Calculated properties

Q: What does r2SCAN meta-GGA give for monoclinic Ba2CuAgCd2S5 in #8 (+0.75% biaxial strain in the (001) plane)?
A: The volume per atom is 24.0 Å^3/atom.

Q: What does PET-OMat-S (machine-learned potential) give for Ti4CoPd in Cmmm?
A: The incompressibility is 136 GPa.

Task: estimate the r2SCAN meta-GGA result for orthorhombic AlBP2 in #31.
Answer: volume per atom 15.7 Å^3/atom

Q: What does r²SCAN+SOC give for YScPdAg in Amm2?
A: The electronic density of states near the Fermi level (within about 0.2 eV) is 0.642 states/eV per atom and the Fermi velocity averaged over the Fermi surface is 3.963 10⁵ m/s.

Q: What does HSE06+BSE give for α-beryllium oxide?
A: The lowest direct exciton binding energy is 0.664 eV, the lowest bright exciton energy is 8.920 eV and the RI at 589 nm (incl. excitons) is 1.791.
As measured, it has an exciton binding energy of 175 meV, or 0.175 eV (wurtzite) and a refractive index of 1.719 (hexagonal, 293 K).

Q: What does r2SCAN meta-GGA give for Gd3CoSn in Pm-3m?
A: The volume per atom is 27.0 Å^3/atom.

Q: What does GW (G0W0 from r²SCAN) give for TiSi3O8 in Cmmm?
A: The computed min. direct gap is 4.174 eV.

Task: estimate the DFT (PBEsol) result for LuAs2O4Cl in P4/mmm (remark: without LO-TO splitting).
Answer: highest phonon wavenumber at q = 0 (without LO–TO splitting) 567 1/cm

Q: What does GW (G0W0 from r²SCAN) give for monoclinic NaZnSO4F in #15?
A: The computed energy gap is 7.85 eV.

Task: estimate the HSEsol result for VCuAs in P4/nmm.
Answer: volume per atom 13.7 Å^3/atom

Q: What does PET-OMat-S (machine-learned potential) give for TiCoGe in P-62m (+1.2% biaxial strain in the (0001) plane) (remark: without LO-TO splitting)?
A: The highest phonon wavenumber at q = 0 (without LO–TO splitting) is 296 1/cm.

Q: What does DFT (PBEsol) give for TaAl in P21/m (remark: without LO-TO splitting)?
A: The highest phonon wavenumber at q = 0 (without LO–TO splitting) is 349 1/cm.